Computed values

L12 Pt3Mn, (111) surface, 4.5 Å film / WC (remark: doubtful) / DOS within ~0.2 eV of EF 1.132 states/eV per atom / spin polarization near EF -0.62 %
2H-WTe2 (P63/mmc), sheet, 4 layers / rVV10 / IP 4.76 eV
cubic Hf4CN3 (Pm-3m) / PBEsol / DOS within ~0.4 eV of EF 0.273 states/eV per atom
beta-tin, (101) surface, 11.3 Å film / MACE-MPA-0 (machine-learned potential) / surface energy σ 0.36 J m-2; vs expt.: Sn (I41/amd): mean surface energy 0.685 J/m² (solid-vapour, at the melting point)
orthorhombic BaSrZrO4 (Cmcm) / HSE06@PBE / calculated energy band gap 5.10 eV
L12 AuCu3 (Pm-3m) / WC / DOS within ~0.4 eV of EF 0.280 states/eV per atom
A15 Mo3Al (Pm-3n) / PET-OMat-S (machine-learned potential) / polycrystalline shear modulus in the Voigt-Reuss-Hill approximation 96.69 GPa / E_VRH 251.7 GPa / elastic stiffness coefficient c11 342.8 GPa / elastic stiffness coefficient c12 145.6 GPa / elastic stiffness coefficient c44 95.42 GPa / ν_VRH 0.301
hexagonal-diamond germanium, substitutional indium (In_{Ge}), 1 in 36 / WC / calculated HOMO-LUMO energy gap ΔEHL 0.000 eV
NbWS2Te2, tantalum on the niobium site (Ta_{Nb}) in a sheet, 16.7% Ta / r²SCAN / DOS within ~0.4 eV of EF 0.566 states/eV per atom
TaNbN (P3m1), (11-20) surface, 7.7 Å film / PBE / DOS within ~0.2 eV of EF 0.615 states/eV per atom
tetragonal Ca3CdO4 (P4/mmm), (110) surface, 11.9 Å film / r²SCAN / electron affinity (EA) 1.88 eV
Ti2NbN3 (I4/mmm), (001) surface, 6.5 Å film / PBE / work function 3.08 eV